BaFCl (#216) by PBE0 => calculated electronic band gap 8.54 eV